Simulation summary

When hexagonal Mg-Ag-In compound Mg3Ag5In (P6_3/mcm, No. 193) is calculated with r²SCAN, the σ_abs/V for a small spherical nanoparticle in water at λ = 400–700 nm is 13 μm²/μm³ and the σ_abs/V for a small spherical nanoparticle in water at λ = 700–1350 nm is 2.7 μm²/μm³.
When tetragonal In-Sn compound In2Sn (I4/mmm, No. 139) is calculated with r²SCAN, the σ_abs/V for a small spherical nanoparticle in water at λ = 400–700 nm is 3.9 μm²/μm³ and the σ_abs/V for a small spherical nanoparticle in water at λ = 700–1350 nm is 1.0 μm²/μm³.
We ran r²SCAN on hexagonal uranium aluminum carbide (U2Al3C4) (P6_3/mmc, No. 194) and found that its σ_abs/V for a small spherical nanoparticle in water at λ = 400–700 nm is 11 μm²/μm³ and its σ_abs/V for a small spherical nanoparticle in water at λ = 700–1350 nm is 5.6 μm²/μm³.
When tetragonal lanthanum gold aluminum silicide (La2Au4AlSi3) (P-4m2, No. 115) is calculated with r²SCAN, the σ_abs/V for a small spherical nanoparticle in water at λ = 400–700 nm is 14 μm²/μm³ and the σ_abs/V for a small spherical nanoparticle in water at λ = 700–1350 nm is 7.8 μm²/μm³.
We ran r²SCAN on U2ScB6C3 (P6/mmm) and found that its σ_abs/V for a small spherical nanoparticle in water at λ = 400–700 nm is 17 μm²/μm³ and its σ_abs/V for a small spherical nanoparticle in water at λ = 700–1350 nm is 5.9 μm²/μm³.
We ran r²SCAN on tetragonal lanthanum platinum indium silicide (La2Pt3InSi4) (P-4m2, No. 115) and found that its σ_abs/V for a small spherical nanoparticle in water at λ = 400–700 nm is 14 μm²/μm³ and its σ_abs/V for a small spherical nanoparticle in water at λ = 700–1350 nm is 7.7 μm²/μm³.
We ran r²SCAN on orthorhombic Pd-Zr-Ga compound Pd2ZrGa (Pmmn, No. 59) and found that its σ_abs/V for a small spherical nanoparticle in water at λ = 400–700 nm is 13 μm²/μm³ and its σ_abs/V for a small spherical nanoparticle in water at λ = 700–1350 nm is 4.6 μm²/μm³.
When hexagonal indium hafnium nitride (InHf4N3) (P6_3/mmc, No. 194) is calculated with r²SCAN, the σ_abs/V for a small spherical nanoparticle in water at λ = 400–700 nm is 17 μm²/μm³ and the σ_abs/V for a small spherical nanoparticle in water at λ = 700–1350 nm is 3.5 μm²/μm³.
We ran r²SCAN on orthorhombic Ta-Ga compound Ta5Ga13 (Cmmm, No. 65) and found that its σ_abs/V for a small spherical nanoparticle in water at λ = 400–700 nm is 6.5 μm²/μm³ and its σ_abs/V for a small spherical nanoparticle in water at λ = 700–1350 nm is 3.5 μm²/μm³.
We ran r²SCAN on hexagonal Y3Mg3RhCuAu (P-6, No. 174) and found that its σ_abs/V for a small spherical nanoparticle in water at λ = 400–700 nm is 21 μm²/μm³ and its σ_abs/V for a small spherical nanoparticle in water at λ = 700–1350 nm is 5.3 μm²/μm³.
When orthorhombic platinum germanide (Pt3Ge2) (Pnma, No. 62) is calculated with r²SCAN, the σ_abs/V for a small spherical nanoparticle in water at λ = 400–700 nm is 15 μm²/μm³ and the σ_abs/V for a small spherical nanoparticle in water at λ = 700–1350 nm is 4.9 μm²/μm³.
When Sc3SiTe2 (C2/m) is calculated with r²SCAN, the σ_abs/V for a small spherical nanoparticle in water at λ = 400–700 nm is 14 μm²/μm³ and the σ_abs/V for a small spherical nanoparticle in water at λ = 700–1350 nm is 4.8 μm²/μm³.